Calculated properties

Within DD-r2SCANH, monoclinic C10H8N2Te2 [P21/c, No. 14] is found to have a computed band gap of 4.10 eV.
Within LDA, orthorhombic B6 Mn5 [Cmmm, No. 65] (spin-polarized, FM) (remark: doubtful: it includes the strain energy of another functional's geometry) is found to have a formation energy of -0.41 eV per atom.
Within PBEsol, tetragonal B2 C1 Ni2 U1 [I4/mmm, No. 139] (+2.25% [110] uniaxial strain, lateral dimensions fixed) is found to have a mean distance to the nearest neighbour of 1.850 Å, a shortest distance from Ni to its first shell of neighbours of 2.063 Å and a longest distance from Ni to its first shell of neighbours of 2.063 Å.
Within HSE06, Li2AgAsSeS3 [Cm] (+2.4% biaxial strain in the (100) plane) is found to have a longest distance from Ag to its first shell of neighbours of 2.689 Å and a strain normal to the (100) plane of -1.635 %.
Within PBEsol, rhombohedral Cu1 Ta1 [R-3m, No. 166] (remark: without LO-TO splitting) is found to have a highest zone-center phonon frequency of 209 cm⁻¹.
Mg2HgSe2Te [Cmc21] was studied in PET-MAD-S 1.6 (machine-learned potential), where its formation energy equals -0.98 eV per atom.
Within EV93, cubic Co1 Rh1 Ti1 Tl1 [F-43m, No. 216] is found to have a net magnetic moment of 0.27 μB per atom.
tetragonal Mg5 Si3 Sr2 [P4mm, No. 99] was studied in PET-MAD-S 1.6 (machine-learned potential), where its elastic constant C44 equals 36.89 GPa, its Poisson's ratio (Hill average) equals 0.194, its longitudinal speed of sound in a polycrystal equals 5.859 km/s, its transverse speed of sound in a polycrystal equals 3.611 km/s and its elastic Debye temperature equals 411.4 K.
Pb4SSe2Te [Cmme] was studied in PET-MAD-S 1.6 (machine-learned potential), where its formation energy equals -0.62 eV per atom.
Within r2SCAN, perovskite Ti3AlN (biaxial ε∥ = -3%, (111) plane) is found to have a volume of 13.6 Å³ per atom.
Within HSE06+BSE, orthorhombic Br1 Cl3 Sn1 [Pmn21, No. 31] is found to have a binding energy of the lowest direct exciton of 2.319 eV and an energy of the lowest bright exciton of 2.967 eV.
In experiments on unstrained WO3 (P21/c), the smallest direct gap is 3.5 eV (direct optical gap, photoelectrochemical). monoclinic tungstic oxide [P21/c, No. 14] ((010) in-plane biaxial strain of +1.5%, no out-of-plane cell relaxation) was studied in DD-RSH-CAM+SOC, where its computed smallest direct gap equals 3.198 eV.